Computed values

## AlNb2O8Y in C2, no. 5
SevenNet-0 (machine-learned potential) results
remark: doubtful: the cell and its end members may not have kept one structure
energy of mixing ΔE_mix (reference states: YNbO4 and AlNbO4, both in space group C2/c): 69.91 meV/atom